compound	space group	theory	valence-band spin splitting Δv [meV]	α (VB spin splitting) [eV Å]	conduction-band spin splitting [meV]	spin-splitting parameter α of the conduction band [eV Å]
Rb₂TlTaSe₄	I4̄2m	r2SCAN + SOC	9	0.16	0.00	0.08